Relaxed structures from a DFT study of interstitial Mo in Ge4Se3S (P-1)

They can include metastable forms and reference structures, such as a clean host or a free molecule. Learned potentials proposed many of the starting structures, and made any amorphous part.

A periodic cell (Ge32MoS8Se24, charge +4, net moment 2 μB), relaxed in HSE06 with forces of up to 0.11 eV/Å left:
65
Lattice="-11.7588 0.0165 -0.0215 3.5389 -2.9523 -10.8487 -3.7098 -11.5476 0.0072" pbc="T T T"
Ge -4.904 -4.496 -10.265
Ge -11.853 -13.358 -9.581
Ge -6.058 -13.479 -9.453
Ge -3.493 -10.549 -9.527
Ge -1.038 -7.66 -9.509
Ge -9.307 -10.64 -9.415
Ge -6.886 -7.507 -9.419
Ge 1.483 -4.802 -9.357
Se -2.569 -13.824 -9.266
Se -0.111 -10.858 -9.259
Se -3.558 -8.014 -9.305
Se -6.018 -10.912 -9.241
Se -9.385 -8.066 -9.205
Se -1.046 -5.139 -9.217
Se -8.578 -13.907 -8.955
Se -6.963 -4.954 -8.924
S -3.086 -10.891 -7.159
S -3.942 -5.231 -7.186
Se -6.466 -7.97 -6.994
Se -0.663 -7.992 -7.003
Se -1.803 -2.216 -7.011
Se -7.735 -2.073 -7
S -8.762 -10.89 -6.93
S -9.967 -5.248 -6.893
Mo -5.801 -3.718 -6.851
Ge -3.03 -13.286 -6.839
Ge -0.722 -10.503 -6.817
Ge -3.954 -7.619 -6.794
Ge -6.357 -10.499 -6.749
Ge -9.897 -7.688 -6.734
Ge -1.63 -4.753 -6.737
Ge -8.821 -12.901 -5.845
Ge -7.985 -4.87 -5.804
Ge -12.656 -12.786 -4.845
Ge -5.14 -4.197 -4.304
Ge -4.353 -9.747 -4.168
Ge -10.327 -9.464 -4.179
Ge -1.99 -7.05 -4.176
Ge 0.311 -4.076 -4.22
Ge -3.032 -1.279 -4.132
Se -10.262 -12.098 -3.978
Ge -7.736 -6.86 -4.048
S -8.979 -3.609 -4.042
Se -4.341 -12.332 -3.904
S -7.892 -9.155 -3.885
S -1.979 -9.442 -3.781
Se -11.239 -6.565 -3.838
Se -5.262 -6.592 -3.823
S -2.93 -3.637 -3.83
Se -5.906 -3.588 -2.025
Se -3.592 -0.628 -1.797
Se -10.791 -9.388 -1.657
Se -4.892 -9.39 -1.657
Se -8.34 -6.416 -1.703
Se -11.743 -3.636 -1.713
Se -9.515 -0.695 -1.729
Se -2.384 -6.531 -1.637
Ge -8.402 -3.9 -1.603
Ge -7.415 -9.611 -1.467
Ge -6.032 -1.097 -1.506
Ge -13.328 -9.713 -1.43
Ge -0.219 -1.128 -1.357
Ge -10.891 -6.852 -1.329
Ge -2.476 -4.036 -1.332
Ge -4.857 -6.88 -1.193

A periodic cell (Ge32MoS8Se24, charge +3, net moment 3 μB), relaxed in HSE06 with forces of up to 0.11 eV/Å left:
65
Lattice="-11.7588 0.0165 -0.0215 3.5389 -2.9523 -10.8487 -3.7098 -11.5476 0.0072" pbc="T T T"
Ge -4.891 -4.498 -10.383
Ge -11.872 -13.362 -9.582
Ge -6.003 -13.466 -9.473
Ge -3.484 -10.557 -9.522
Ge -1.049 -7.674 -9.525
Ge -9.3 -10.617 -9.399
Ge -6.869 -7.542 -9.442
Ge 1.443 -4.813 -9.392
Se -2.585 -13.827 -9.267
Se -3.559 -8.034 -9.266
Se -6.009 -10.903 -9.24
Se -0.101 -10.864 -9.246
Se -9.38 -8.053 -9.204
Se -1.073 -5.148 -9.236
Se -8.538 -13.883 -9.102
Se -6.945 -4.979 -9.041
S -3.062 -10.911 -7.151
S -3.897 -5.242 -7.167
Mo -5.733 -3.671 -7.074
Se -0.675 -8.01 -7.015
Se -6.468 -7.935 -6.994
S -10.052 -5.225 -6.953
Se -1.812 -2.22 -7.016
Se -7.758 -2.107 -7.015
S -8.766 -10.818 -6.924
Ge -3.03 -13.3 -6.827
Ge -0.699 -10.526 -6.804
Ge -3.954 -7.607 -6.756
Ge -6.359 -10.46 -6.747
Ge -9.921 -7.653 -6.73
Ge -1.604 -4.754 -6.733
Ge -8.765 -12.879 -5.898
Ge -8.007 -4.807 -5.937
Ge -8.913 -1.286 -4.783
Ge -10.293 -9.562 -4.165
Ge -2.014 -7.009 -4.156
Ge -5.244 -4.107 -4.205
Ge 0.338 -4.065 -4.19
Ge -4.373 -9.721 -4.137
Ge -7.813 -6.906 -4.083
Ge -3.032 -1.268 -4.089
Se -10.209 -12.192 -3.955
S -8.933 -3.648 -4.013
Se -4.333 -12.307 -3.894
S -1.998 -9.405 -3.778
S -7.885 -9.245 -3.838
Se -11.254 -6.558 -3.84
Se -5.314 -6.569 -3.827
S -2.946 -3.62 -3.796
Se -5.901 -3.608 -1.8
Se -9.507 -0.675 -1.795
Se -10.796 -9.388 -1.654
Se -8.338 -6.455 -1.669
Se -11.74 -3.625 -1.688
Se -3.568 -0.656 -1.728
Se -4.901 -9.387 -1.634
Se -2.414 -6.505 -1.637
Ge -8.391 -3.949 -1.533
Ge -13.329 -9.693 -1.437
Ge -7.425 -9.638 -1.439
Ge -6.007 -1.122 -1.419
Ge -0.207 -1.117 -1.363
Ge -4.902 -6.863 -1.255
Ge -10.878 -6.85 -1.332
Ge -2.485 -4.002 -1.345

A periodic cell (Ge32MoS8Se24, charge +2, net moment 2 μB), relaxed in HSE06:
65
Lattice="-11.7588 0.0165 -0.0215 3.5389 -2.9523 -10.8487 -3.7098 -11.5476 0.0072" pbc="T T T"
Ge -4.86 -4.494 -10.344
Ge -11.911 -13.421 -9.572
Ge -6.003 -13.452 -9.478
Ge -3.461 -10.554 -9.525
Ge -1.039 -7.682 -9.522
Ge -9.275 -10.63 -9.393
Ge -6.852 -7.522 -9.437
Ge 1.379 -4.789 -9.444
Se -2.64 -13.799 -9.279
Se -3.543 -8.029 -9.261
Se -5.985 -10.89 -9.247
Se -0.071 -10.911 -9.227
Se -9.361 -8.057 -9.201
Se -1.118 -5.159 -9.244
Se -8.542 -13.849 -9.115
Se -6.918 -4.969 -9.009
S -3.038 -10.916 -7.15
S -3.889 -5.21 -7.136
Se -0.644 -8.016 -7.017
Se -6.451 -7.942 -6.987
S -10.095 -5.194 -7.03
Mo -5.649 -3.582 -7.031
Se -7.881 -2.191 -6.996
Se -1.843 -2.215 -7.014
S -8.729 -10.856 -6.927
Ge -3.052 -13.313 -6.816
Ge -0.675 -10.538 -6.791
Ge -6.322 -10.465 -6.748
Ge -9.895 -7.6 -6.732
Ge -3.941 -7.571 -6.749
Ge -1.598 -4.749 -6.719
Ge -8.019 -4.596 -6.121
Ge -8.699 -12.947 -5.967
Ge -12.621 -12.8 -4.683
Ge -5.203 -4.133 -4.304
Ge -10.221 -9.61 -4.18
Ge -7.827 -6.944 -4.152
Ge 0.369 -4.039 -4.183
Ge -4.347 -9.729 -4.13
Ge -1.996 -6.982 -4.144
Ge -2.995 -1.245 -4.1
Se -10.173 -12.228 -3.993
S -8.925 -3.63 -3.992
Se -4.268 -12.312 -3.877
Se -5.291 -6.587 -3.856
Se -11.233 -6.543 -3.852
S -1.976 -9.383 -3.773
S -7.836 -9.319 -3.81
S -2.929 -3.62 -3.818
Se -5.883 -3.633 -1.878
Se -9.462 -0.672 -1.779
Se -10.763 -9.39 -1.675
Se -8.299 -6.484 -1.668
Se -11.74 -3.619 -1.678
Se -3.543 -0.699 -1.7
Se -4.88 -9.389 -1.629
Se -2.399 -6.495 -1.63
Ge -8.362 -3.982 -1.535
Ge -13.291 -9.684 -1.439
Ge -7.404 -9.679 -1.425
Ge -2.491 -3.984 -1.369
Ge -5.991 -1.156 -1.448
Ge -0.168 -1.113 -1.355
Ge -10.825 -6.85 -1.348
Ge -4.898 -6.853 -1.301

A periodic cell (Ge32MoS8Se24, charge +1, net moment 3 μB), relaxed in HSE06:
65
Lattice="-11.7588 0.0165 -0.0215 3.5389 -2.9523 -10.8487 -3.7098 -11.5476 0.0072" pbc="T T T"
Ge -5.819 -13.483 -9.55
Ge -11.671 -13.505 -9.535
Ge -1.147 -7.732 -9.53
Ge -7.043 -7.61 -9.499
Ge -4.695 -4.697 -9.492
Ge -3.394 -10.618 -9.424
Ge -9.27 -10.496 -9.379
Se -1.391 -5.179 -9.364
Ge 1.181 -4.822 -9.441
Se -2.439 -13.829 -9.28
Se -8.358 -13.695 -9.338
Se -7.249 -5.09 -9.275
Se -5.891 -10.977 -9.181
Se -0.015 -10.985 -9.222
Se -3.609 -8.081 -9.133
Se -9.506 -7.942 -9.123
S -2.917 -11.01 -7.078
S -4.757 -4.725 -7.067
S -8.86 -10.887 -7.048
Se -0.735 -8.13 -7.031
Se -6.489 -8.024 -6.973
S 1.042 -5.07 -6.994
Se -1.594 -2.357 -7.036
Se -7.518 -2.26 -7.028
Ge -1.361 -4.839 -6.927
Ge -8.731 -13.37 -6.817
Ge -12.304 -10.625 -6.776
Ge 0.906 -1.856 -6.792
Ge -6.515 -10.549 -6.705
Ge -3.985 -7.894 -6.652
Ge -10.114 -7.411 -6.657
Ge -7.125 -4.775 -6.737
Mo -3.283 -5.636 -5.423
Ge -7.796 -7.004 -4.321
Ge -10.149 -9.766 -4.171
Ge -8.967 -1.202 -4.185
Ge -3.044 -1.173 -4.247
Ge -4.265 -9.704 -4.134
Ge -11.327 -3.968 -4.087
Ge -5.565 -3.9 -4.062
Se -10.154 -12.31 -3.882
Se -4.244 -12.259 -3.885
S -7.756 -9.417 -3.854
Ge -1.829 -6.981 -3.847
Se -5.253 -6.436 -3.843
S -3.139 -3.672 -3.809
S -8.966 -3.595 -3.788
S -1.874 -9.316 -3.738
Se -11.173 -6.524 -3.743
Se -10.641 -9.428 -1.66
Se -8.197 -6.511 -1.72
Se -9.424 -0.692 -1.672
Se -3.528 -0.739 -1.722
Se -4.824 -9.378 -1.65
Se -11.894 -3.555 -1.629
Se -6.028 -3.578 -1.6
Ge -7.351 -9.741 -1.476
Se -2.377 -6.484 -1.469
Ge -13.168 -9.727 -1.364
Ge -8.524 -3.997 -1.423
Ge -2.615 -3.954 -1.376
Ge -6.05 -1.022 -1.394
Ge -0.188 -1.021 -1.377
Ge -4.877 -6.877 -1.273
Ge -10.637 -6.93 -1.235

A periodic cell (Ge32MoS8Se24), relaxed in HSE06:
65
Lattice="-11.7588 0.0165 -0.0215 3.5389 -2.9523 -10.8487 -3.7098 -11.5476 0.0072" pbc="T T T"
Ge -1.081 -7.731 -9.555
Ge -7.046 -7.556 -9.567
Ge -11.685 -13.51 -9.518
Ge -5.831 -13.482 -9.519
Ge -3.373 -10.695 -9.385
Ge -9.253 -10.457 -9.378
Ge 1.172 -4.831 -9.361
Ge -4.715 -4.645 -9.389
Se -8.378 -13.645 -9.316
Se -1.38 -5.195 -9.332
Se -2.457 -13.824 -9.238
Se -5.883 -10.975 -9.188
Se -0.002 -10.988 -9.233
Se -3.56 -8.134 -9.2
Se -9.502 -7.883 -9.185
Se -7.252 -5.048 -9.245
S -8.866 -10.765 -7.058
Se -0.654 -8.182 -7.064
S -2.906 -10.987 -7.048
Se -6.448 -7.996 -7.047
S -4.783 -4.481 -6.969
Se -1.626 -2.368 -7.019
Se -7.534 -2.204 -7.01
Ge -3.998 -7.469 -6.893
S 0.995 -5.111 -6.948
Ge -1.479 -4.968 -6.858
Ge -8.72 -13.373 -6.774
Ge -12.258 -10.646 -6.782
Ge -6.519 -10.529 -6.726
Ge -10.056 -7.433 -6.69
Ge -7.144 -4.706 -6.687
Ge 0.851 -1.852 -6.746
Mo -3.322 -5.738 -5.423
Ge -7.807 -6.989 -4.256
Ge -3.02 -1.267 -4.321
Ge -10.166 -9.772 -4.156
Ge -4.24 -9.726 -4.152
Ge -8.983 -1.191 -4.165
Ge -11.329 -3.99 -4.096
Ge -5.522 -3.997 -4.077
Se -10.169 -12.312 -3.859
Se -4.23 -12.29 -3.88
Ge -1.845 -7.013 -3.936
S -3.153 -3.738 -3.855
S -7.77 -9.402 -3.844
Se -11.163 -6.549 -3.769
Se -5.271 -6.48 -3.796
S -8.973 -3.593 -3.797
S -1.84 -9.359 -3.737
Se -3.53 -0.773 -1.761
Se -4.797 -9.423 -1.671
Se -8.218 -6.504 -1.703
Se -10.643 -9.423 -1.644
Se -11.889 -3.584 -1.626
Se -6.037 -3.571 -1.582
Se -9.424 -0.707 -1.648
Ge -7.331 -9.793 -1.487
Se -2.371 -6.524 -1.496
Ge -13.176 -9.735 -1.373
Ge -8.524 -3.973 -1.435
Ge -2.614 -4.01 -1.409
Ge -6.039 -1.037 -1.371
Ge -0.194 -1.047 -1.368
Ge -10.669 -6.919 -1.265
Ge -4.849 -6.921 -1.255

A periodic cell (Ge32MoS8Se24, charge -1, net moment 1 μB), relaxed in HSE06 with forces of up to 0.11 eV/Å left:
65
Lattice="-11.7588 0.0165 -0.0215 3.5389 -2.9523 -10.8487 -3.7098 -11.5476 0.0072" pbc="T T T"
Ge -1.125 -7.72 -9.561
Ge -11.726 -13.445 -9.51
Ge -5.954 -13.442 -9.461
Ge -7.001 -7.554 -9.451
Ge -3.472 -10.591 -9.418
Ge -9.334 -10.471 -9.377
Ge 1.271 -4.829 -9.412
Se -1.281 -5.186 -9.285
Ge -4.554 -4.755 -9.281
Se -2.477 -13.799 -9.244
Se -0.078 -10.914 -9.171
Se -3.627 -8.06 -9.204
Se -5.987 -10.947 -9.091
Se -9.495 -7.942 -9.137
Se -7.054 -5.036 -9.054
Se -8.366 -13.785 -8.815
S -2.977 -10.951 -7.065
S -8.916 -10.834 -6.953
Se -0.747 -8.01 -7.042
Se -6.596 -7.854 -6.955
S -3.971 -5.271 -6.984
S 1.261 -5.039 -7.034
Se -1.481 -2.401 -7.024
Se -7.655 -2.206 -6.96
Ge -2.719 -13.351 -6.734
Ge -0.625 -10.528 -6.69
Ge -4.056 -7.668 -6.677
Ge -1.26 -4.994 -6.716
Ge -6.553 -10.456 -6.634
Ge -10.062 -7.349 -6.646
Ge -7.609 -4.774 -6.534
Ge -8.994 -13.162 -6.392
Ge -5.401 -4.325 -5.264
Ge -6.337 -12.714 -5.081
Ge -10.24 -9.701 -4.103
Ge -4.317 -9.697 -4.111
Ge -7.917 -6.94 -4.103
Mo -4.576 -2.279 -4.113
Ge -8.989 -1.163 -4.144
Ge -2.176 -6.713 -4.004
Ge 0.294 -3.835 -3.998
Se -4.194 -12.248 -3.882
Se -5.404 -6.525 -3.91
S -7.867 -9.36 -3.802
S -1.996 -9.274 -3.773
Se -11.385 -6.372 -3.821
S -8.925 -3.541 -3.844
S -2.652 -3.88 -3.745
Se -10.235 -12.203 -3.579
Se -5.761 -3.463 -1.965
Se -3.639 -0.838 -1.9
Se -4.919 -9.362 -1.639
Se -10.806 -9.271 -1.626
Se -8.333 -6.415 -1.626
Ge -8.301 -3.829 -1.571
Se -9.469 -0.635 -1.644
Ge -7.424 -9.874 -1.491
Ge -13.347 -9.629 -1.48
Se -2.454 -6.533 -1.481
Se -11.699 -3.565 -1.518
Ge -4.971 -6.796 -1.359
Ge -2.543 -3.93 -1.446
Ge -10.849 -6.734 -1.347
Ge -0.191 -1.067 -1.314
Ge -5.968 -1.146 -1.029

A periodic cell (Ge32MoS8Se24, charge -2), relaxed in HSE06 with forces of up to 0.17 eV/Å left:
65
Lattice="-11.7588 0.0165 -0.0215 3.5389 -2.9523 -10.8487 -3.7098 -11.5476 0.0072" pbc="T T T"
Ge -11.676 -13.402 -9.477
Ge -1.135 -7.738 -9.544
Ge -5.908 -13.483 -9.443
Ge -3.457 -10.61 -9.402
Ge -6.997 -7.452 -9.417
Ge 1.292 -4.828 -9.397
Ge -9.278 -10.446 -9.328
Se -1.266 -5.203 -9.297
Ge -4.558 -4.71 -9.31
Se -2.443 -13.799 -9.243
Se -0.035 -10.852 -9.195
Se -3.643 -8.08 -9.192
Se -9.49 -7.908 -9.131
Se -7.08 -4.92 -9.131
Se -5.933 -11.016 -9.019
Se -8.342 -13.765 -8.813
S -2.924 -10.973 -7.059
Se -0.75 -8.019 -7.03
S -3.948 -5.234 -7.018
S 1.267 -5.023 -7.024
Se -1.457 -2.45 -7.032
Se -7.67 -2.14 -6.968
S -8.85 -10.831 -6.92
Se -6.657 -7.521 -6.915
Ge -2.696 -13.372 -6.731
Ge -12.325 -10.542 -6.732
Ge -4.131 -7.608 -6.683
Ge -10.065 -7.342 -6.651
Ge -1.24 -5.016 -6.73
Ge -7.535 -5.06 -6.599
Ge -6.456 -10.475 -6.523
Ge -9.059 -13.15 -6.383
Ge -5.43 -4.327 -5.313
Ge -6.431 -12.684 -5.2
Ge -10.224 -9.718 -4.127
Ge -4.304 -9.712 -4.109
Ge -7.896 -6.959 -4.091
Mo -4.596 -2.318 -4.134
Ge -9.017 -1.163 -4.135
Ge -2.196 -6.681 -4.009
Ge 0.279 -3.831 -3.986
Se -4.254 -12.27 -3.912
Se -5.404 -6.523 -3.876
S -7.844 -9.379 -3.805
S -1.983 -9.287 -3.776
Se -11.397 -6.367 -3.817
S -8.962 -3.53 -3.812
S -2.689 -3.914 -3.733
Se -10.246 -12.222 -3.597
Se -5.801 -3.475 -1.955
Se -3.66 -0.863 -1.921
Se -4.913 -9.39 -1.63
Se -10.802 -9.286 -1.644
Se -8.341 -6.423 -1.629
Se -9.492 -0.642 -1.646
Ge -7.419 -9.902 -1.493
Ge -13.349 -9.634 -1.491
Se -2.453 -6.55 -1.478
Ge -8.331 -3.828 -1.543
Se -11.741 -3.57 -1.51
Ge -10.858 -6.755 -1.354
Ge -2.58 -3.955 -1.438
Ge -0.237 -1.065 -1.368
Ge -4.966 -6.826 -1.336
Ge -5.988 -1.15 -1.042

A periodic cell (Ge32MoS8Se24, charge +6), relaxed in HSE06:
65
Lattice="-11.7588 0.0165 -0.0215 3.5389 -2.9523 -10.8487 -3.7098 -11.5476 0.0072" pbc="T T T"
Ge -0.419 -13.324 -10.331
Ge -9.634 -10.148 -10.247
Se -8.404 -13.798 -9.771
Ge -6.971 -7.673 -9.59
Ge -5.8 -13.376 -9.547
Ge -1.128 -7.617 -9.451
Ge -3.464 -10.474 -9.378
Ge -4.519 -4.924 -9.404
Ge 1.405 -4.791 -9.424
Se -2.595 -13.783 -9.272
Se -5.98 -10.88 -9.29
Se -6.997 -5.135 -9.263
Se -9.489 -7.922 -9.247
Se -3.636 -7.925 -9.243
Se -1.13 -5.115 -9.203
Se -0.17 -10.9 -9.127
Mo -9.969 -12.386 -8.657
Se -6.565 -8.034 -7.058
S -9.839 -5.131 -7.071
S -8.789 -11.468 -7.013
S -3.218 -10.832 -6.951
S -4.116 -5.061 -7.048
Se -7.265 -2.249 -7.009
Se -1.845 -2.185 -7.046
Se -0.656 -7.939 -6.909
Ge -6.297 -10.575 -6.825
Ge -4.075 -7.476 -6.766
Ge -7.459 -4.911 -6.796
Ge -1.734 -4.707 -6.758
Ge -3.04 -13.27 -6.686
Ge -9.845 -7.523 -6.639
Ge -0.881 -10.441 -6.312
Ge -5.424 -1.664 -5.364
Ge -1.802 -7.045 -4.676
Ge -4.328 -9.82 -4.312
Ge -11.253 -3.972 -4.188
Ge -9.077 -1.21 -4.151
Ge -10.178 -9.562 -4.117
Ge -7.884 -6.865 -4.097
S -1.938 -9.477 -4.034
Se -4.394 -12.366 -3.88
Se -11.155 -6.509 -3.918
Ge -5.192 -3.997 -3.898
Ge -3.094 -1.432 -3.921
S -7.823 -9.286 -3.756
Se -5.334 -6.452 -3.755
S -8.871 -3.569 -3.821
Se -10.337 -12.117 -3.552
S -2.886 -3.74 -3.583
Se -10.767 -9.328 -1.688
Se -9.484 -0.7 -1.713
Ge -13.277 -9.71 -1.644
Se -4.906 -9.313 -1.647
Se -2.445 -6.512 -1.552
Se -8.367 -6.427 -1.608
Se -11.759 -3.607 -1.633
Se -5.932 -3.605 -1.583
Se -3.533 -0.702 -1.599
Ge -7.474 -9.683 -1.401
Ge -10.849 -6.824 -1.409
Ge -8.505 -3.89 -1.442
Ge -0.156 -1.139 -1.353
Ge -4.954 -6.777 -1.178
Ge -2.473 -3.96 -1.145
Ge -5.947 -1.149 -1.031

A periodic cell (Ge32MoS8Se24, net moment 2 μB), relaxed in HSE06:
65
Lattice="-11.7588 0.0165 -0.0215 3.5389 -2.9523 -10.8487 -3.7098 -11.5476 0.0072" pbc="T T T"
Ge -1.129 -7.744 -9.573
Ge -11.686 -13.523 -9.545
Ge -5.824 -13.461 -9.535
Ge -3.377 -10.632 -9.416
Ge -9.26 -10.495 -9.378
Ge -7.016 -7.633 -9.442
Se -1.395 -5.19 -9.373
Ge 1.17 -4.858 -9.417
Ge -4.702 -4.688 -9.445
Se -2.452 -13.871 -9.266
Se -8.369 -13.679 -9.319
Se -7.249 -5.099 -9.27
Se -5.888 -10.953 -9.18
Se -0.01 -10.998 -9.225
Se -3.567 -8.099 -9.123
Se -9.496 -7.941 -9.117
S -2.908 -11.048 -7.077
S -8.847 -10.849 -7.054
Se -0.713 -8.181 -7.064
Se -6.399 -7.972 -6.97
S 0.981 -5.108 -6.98
S -4.814 -4.664 -7.037
Se -1.611 -2.366 -7.045
Se -7.53 -2.242 -7.037
Ge -1.45 -4.916 -6.932
Ge -8.738 -13.341 -6.799
Ge -12.297 -10.669 -6.781
Ge 0.881 -1.889 -6.784
Ge -6.487 -10.48 -6.706
Ge -10.104 -7.428 -6.658
Ge -7.171 -4.762 -6.734
Ge -3.72 -7.916 -6.602
Mo -3.345 -5.618 -5.427
Ge -7.803 -7.003 -4.345
Ge -3.031 -1.184 -4.252
Ge -10.158 -9.758 -4.161
Ge -4.29 -9.699 -4.202
Ge -8.979 -1.197 -4.182
Ge -11.334 -3.951 -4.096
Ge -5.537 -3.92 -4.087
Se -10.165 -12.3 -3.869
Se -4.241 -12.287 -3.896
S -7.766 -9.409 -3.85
Ge -1.849 -6.965 -3.893
S -1.901 -9.301 -3.762
Se -11.19 -6.519 -3.753
Se -5.268 -6.464 -3.821
S -3.12 -3.657 -3.807
S -8.971 -3.586 -3.781
Se -10.66 -9.412 -1.657
Se -8.214 -6.5 -1.728
Se -9.434 -0.674 -1.681
Se -3.527 -0.729 -1.716
Se -4.821 -9.367 -1.646
Se -11.88 -3.553 -1.627
Se -6.013 -3.576 -1.602
Ge -7.34 -9.732 -1.466
Se -2.384 -6.479 -1.492
Ge -13.195 -9.709 -1.389
Ge -8.509 -3.99 -1.417
Ge -2.607 -3.948 -1.381
Ge -6.045 -1.022 -1.382
Ge -0.196 -1.02 -1.39
Ge -4.876 -6.884 -1.253
Ge -10.656 -6.91 -1.246

A periodic cell (Ge32MoS8Se24, charge -2, net moment 2 μB), relaxed in HSE06:
65
Lattice="-11.7588 0.0165 -0.0215 3.5389 -2.9523 -10.8487 -3.7098 -11.5476 0.0072" pbc="T T T"
Ge -5.899 -13.495 -9.573
Ge -1.15 -7.725 -9.547
Ge -11.636 -13.408 -9.409
Ge -3.457 -10.613 -9.396
Ge -6.999 -7.447 -9.417
Ge 1.284 -4.823 -9.396
Ge -4.552 -4.712 -9.396
Ge -9.264 -10.43 -9.276
Se -1.273 -5.197 -9.276
Se -2.414 -13.792 -9.243
Se -0.018 -10.856 -9.176
Se -3.654 -8.08 -9.195
Se -8.315 -13.784 -9.099
Se -5.936 -11.028 -9.054
Se -9.493 -7.884 -9.14
Se -7.07 -4.914 -9.148
S -2.92 -10.972 -7.055
Se -1.481 -2.436 -7.077
Se -0.743 -8.008 -7.029
S -3.96 -5.188 -7.032
S 1.266 -5.016 -7.017
S -8.862 -10.752 -6.888
Se -6.654 -7.533 -6.917
Se -7.653 -2.133 -6.905
Ge -2.701 -13.374 -6.744
Ge -12.319 -10.528 -6.73
Ge -4.133 -7.573 -6.696
Ge -10.055 -7.338 -6.662
Ge -1.247 -4.972 -6.702
Ge -6.44 -10.496 -6.573
Ge -7.534 -5.048 -6.62
Ge -8.953 -13.148 -6.473
Ge -5.426 -4.372 -5.324
Ge -6.417 -12.697 -5.228
Ge -9.025 -1.178 -4.157
Ge -10.231 -9.705 -4.133
Ge -4.322 -9.69 -4.124
Ge -7.917 -6.961 -4.091
Ge -2.143 -6.811 -3.999
Ge 0.305 -3.877 -3.995
Mo -4.574 -2.332 -4.019
Se -4.275 -12.244 -3.934
Se -5.418 -6.52 -3.89
S -7.853 -9.377 -3.796
S -1.976 -9.305 -3.754
Se -11.369 -6.411 -3.789
S -8.977 -3.547 -3.793
S -2.741 -3.864 -3.681
Se -10.265 -12.207 -3.576
Se -5.847 -3.494 -1.888
Se -3.655 -0.842 -1.835
Se -9.523 -0.657 -1.661
Se -4.922 -9.369 -1.639
Se -10.787 -9.301 -1.634
Se -8.34 -6.431 -1.615
Ge -7.427 -9.868 -1.468
Se -2.454 -6.563 -1.48
Ge -8.36 -3.843 -1.499
Se -11.779 -3.56 -1.526
Ge -13.325 -9.667 -1.437
Ge -2.599 -3.982 -1.381
Ge -0.276 -1.057 -1.379
Ge -10.846 -6.781 -1.31
Ge -4.969 -6.808 -1.339
Ge -6 -1.149 -1.008

A periodic cell (Ge32MoS8Se24, charge -1, net moment 3 μB), relaxed in HSE06:
65
Lattice="-11.7588 0.0165 -0.0215 3.5389 -2.9523 -10.8487 -3.7098 -11.5476 0.0072" pbc="T T T"
Ge -5.959 -13.452 -9.602
Ge -1.138 -7.699 -9.559
Ge -6.999 -7.536 -9.451
Ge -11.679 -13.442 -9.447
Ge -3.475 -10.599 -9.413
Ge -4.544 -4.759 -9.365
Ge 1.262 -4.824 -9.408
Ge -9.311 -10.452 -9.323
Se -1.289 -5.17 -9.262
Se -2.443 -13.792 -9.234
Se -0.057 -10.91 -9.159
Se -3.633 -8.065 -9.202
Se -8.345 -13.808 -9.093
Se -5.988 -10.958 -9.108
Se -9.496 -7.913 -9.146
Se -7.046 -5.019 -9.085
S -2.966 -10.948 -7.061
Se -1.5 -2.399 -7.072
Se -0.744 -8.01 -7.037
Se -6.602 -7.824 -6.954
S -3.98 -5.224 -7.003
S 1.259 -5.028 -7.023
S -8.933 -10.758 -6.918
Se -7.603 -2.2 -6.904
Ge -2.722 -13.347 -6.741
Ge -6.555 -10.471 -6.659
Ge -0.611 -10.526 -6.692
Ge -4.072 -7.628 -6.687
Ge -10.055 -7.344 -6.663
Ge -1.267 -4.971 -6.689
Ge -7.599 -4.794 -6.577
Ge -8.87 -13.169 -6.466
Ge -5.417 -4.382 -5.273
Ge -6.328 -12.749 -5.157
Ge -9.012 -1.173 -4.154
Ge -10.242 -9.687 -4.11
Ge -4.326 -9.687 -4.123
Ge -7.931 -6.947 -4.109
Ge -2.114 -6.821 -3.999
Ge 0.345 -3.878 -4.01
Mo -4.58 -2.322 -3.992
Se -4.209 -12.232 -3.907
Se -5.414 -6.537 -3.92
S -7.871 -9.361 -3.795
S -1.982 -9.291 -3.752
Se -11.343 -6.408 -3.79
S -8.947 -3.556 -3.821
S -2.715 -3.806 -3.688
Se -10.262 -12.193 -3.563
Se -5.834 -3.48 -1.889
Se -3.644 -0.811 -1.817
Se -9.499 -0.641 -1.654
Se -10.784 -9.296 -1.614
Se -4.921 -9.347 -1.646
Se -8.33 -6.419 -1.617
Ge -7.429 -9.836 -1.467
Se -2.457 -6.537 -1.49
Ge -8.35 -3.84 -1.511
Se -11.747 -3.557 -1.535
Ge -13.32 -9.653 -1.426
Ge -4.971 -6.783 -1.356
Ge -2.559 -3.953 -1.379
Ge -10.832 -6.767 -1.301
Ge -0.232 -1.058 -1.34
Ge -5.996 -1.13 -1.017
